We ran r2SCAN on nickel impurity at the (10-12)[1-210] symmetric tilt boundary in hexagonal close-packed ruthenium (solute concentration at the boundary of 1 atom/0.69 nm²) (remark: not checked against measurements) and found that its ΔE_seg,FS from substitutional bulk Ru, minimum-energy site on either fracture surface, negative if bound is -0.61 eV.
When Cu at the Ru(0001)/TiN(111) coincidence interface with N-terminated TiN (1 solute per 1.01 nm², 16:13 surface unit cell match, twist angle 13.9°, TiN strain 0.3% and 0.3%) is calculated with r2SCAN (remark: not checked against measurements; an idealized interface, with no sites tried inside the TiN), the ΔE_seg (free surface) for a solute moving from a bulk Ru substitutional site onto the Ru fracture surface, negative if bound is -0.81 eV.
We ran r²SCAN+rVV10 on Mo at the coincidence interface of Ru(0001) with two sheets of graphene (one solute atom per 0.82 nm², matched at 13:16 surface cells, rotated by 13.9°, graphene strained by -1% and -1%) (remark: not checked against measurements; an idealized interface, with no sites tried inside the graphene) and found that its ΔE_seg (free surface) for a solute moving from a bulk Ru substitutional site onto the Ru fracture surface, negative if bound is -0.33 eV.